| Crystal | Space group | Functional | High-frequency relative permittivity | Lattice contribution to the static dielectric constant | Refractive index | Optical anisotropy Δn | Electronic zero-frequency reflectivity R(0) | Electronic polarizability [Å³ per formula unit] |
|---|---|---|---|---|---|---|---|---|
| BaLa2F8 | C2/m | r²SCAN | 2.50 | 17.7 | 1.58 | 0.039 | 0.051 | 14.0 |